Calculated properties

With HSE06+D3(BJ), we obtain for a 2D sheet of Hf2SnS5Se [Cm] (1L) a calculated smallest direct gap of 2.122 eV.
With HSE06+D3(BJ), we obtain for a sheet of Ga2TeS [P63mc] (2 layers) a calculated smallest direct gap of 1.257 eV.